First-principles data

r²SCAN predicts that BaZn3 (Pmmn) has an average volume per atom of 24.4 Å3/atom.
r²SCAN gives TaTi2B6 (P6/mmm) a bulk resistivity times mean free path along the axis where the product is largest of 9.80 ×10⁻¹⁶ Ω m².
r²SCAN predicts that Ca2Ti6O11N2 (Cm) has a Ti–O nearest-neighbor distance of 1.76 Å, a Ti–N nearest-neighbor distance of 1.80 Å and a Ca–O nearest-neighbor distance of 2.44 Å.
r²SCAN gives ordered Mg0.5Cd0.5S (C2/m) a B/G of 1.77, a longitudinal sound velocity of 5.68 km/s, a S-wave velocity V_S of 3.22 km/s, an average sound velocity of 3.58 km/s, a Debye temperature of 399 K and a minimum lattice thermal conductivity of 0.95 W m-1 K-1.
r²SCAN predicts that In4Pt2La5 (Pbam) has an electron occupation of the 5s subshell per indium atom of 1.2, a centroid of the occupied In 5s PDOS (E_F = 0) of -5.43 eV, an electron occupation of the 5p subshell per indium atom of 2.0 and a centroid of the occupied In 5p PDOS (E_F = 0) of -1.70 eV.
HSE06 predicts that PbLiNaBr4 (Imma) has a theoretical lowest direct bandgap of 4.27 eV, a bandgap calculated with spin–orbit coupling (SOC) of 3.50 eV and a theoretical direct gap E_g,dir with spin-orbit coupling included of 3.73 eV.
r²SCAN+U predicts that Ba2MoF8 (C2/m) has a zz component of the Ba electric-field-gradient tensor in its principal axis system of 11.3 ×10²¹ V/m², an EFG asymmetry parameter η at the Ba site of 0.06, a Ba quadrupolar coupling magnitude of 64.8 MHz, a Ba NQR frequency ν_NQR (highest line) of 32.4 MHz, a zz component of the Mo electric-field-gradient tensor in its principal axis system of -13.5 ×10²¹ V/m² and an EFG asymmetry parameter η at the Mo site of 0.81.
r²SCAN predicts that Pd6GeSb2 (P-62m) has a Sb quadrupolar coupling magnitude of 167 MHz and a Sb NQR frequency ν_NQR (highest line) of 50.0 MHz.
r²SCAN gives AuAgBr2F3 (P-1) a net magnetic moment μ of 0.00 μ_B/atom.
r²SCAN predicts that Mo2N (R-3m) has an electron occupation of the 4d subshell per molybdenum atom of 4.8, a centroid of the occupied Mo 4d PDOS (E_F = 0) of -3.05 eV, an electron occupation of the 2p subshell per nitrogen atom of 4.0 and a centroid of the occupied N 2p PDOS (E_F = 0) of -6.36 eV.
r²SCAN gives Ni2CaGeAs (I4mm) a Ca 3d projected DOS at the Fermi level (states/eV per Ca atom) of 0.37, a Ni 3d projected DOS at the Fermi level (states/eV per Ni atom) of 0.80, a Ge 4s projected DOS at the Fermi level (states/eV per Ge atom) of 0.042, a Ge 4p projected DOS at the Fermi level (states/eV per Ge atom) of 0.39, an As 4s projected DOS at the Fermi level (states/eV per As atom) of 0.038 and an As 4p projected DOS at the Fermi level (states/eV per As atom) of 0.40.
r²SCAN predicts that Sn6In5 (C2/m) has a mean In Bader volume of 25.7 Å³ and a mean Sn Bader volume of 29.8 Å³.
HSE06 predicts that NaMgAlCl6 (P-31c) has a theoretical lowest direct bandgap of 6.55 eV and a bandgap calculated with spin–orbit coupling (SOC) of 6.45 eV.
r²SCAN gives ScPd2Si3 (C2/m) a Pd–Si nearest-neighbor distance of 2.33 Å and a Sc–Pd nearest-neighbor distance of 2.96 Å.
r²SCAN+rVV10 predicts that BiBa4SbN (I4mm) has a magnetisation μ_0M of 0.033 T and a spin polarization at E_F of -23 %.
r²SCAN+rVV10 gives AgRbI4 (C2/m) a m*_h (7° off [101]) of 0.37 m_0, a hole effective mass along the b axis of 2.0 m_0 and a m*_h (16° off [10−1]) of 2.6 m_0.